{"formula": "RbN", "sg": "P6̄2m", "xc": "r2SCAN", "volume per atom [Å3/atom]": 23.6}
{"formula": "SrRu₂Te₅", "sg": "I4/mcm", "xc": "r2SCAN", "volume per atom [Å3/atom]": 35.4}
{"formula": "ScGaTe₂Se", "sg": "P2₁/c", "xc": "r2SCAN+rVV10", "volume per atom [Å3/atom]": 29.2}
{"formula": "Ag₅SbPON", "sg": "P1", "xc": "r2SCAN+rVV10", "volume per atom [Å3/atom]": 16.7}